compound  theory  remark  refractive index at 1550 nm
amorphous Sb28Ga10Te62  r2SCAN with HSE06's shift  a learned potential made the glass  4.601
amorphous Ge15Te46Se39  r2SCAN with HSE06's shift  a learned potential made the glass  3.621